{"formula": "orthorhombic BaHf4O9", "sg": "Pmmn, orthorhombic", "xc": "DFT (PBEsol)", "volume [Å³/atom]": 14.8}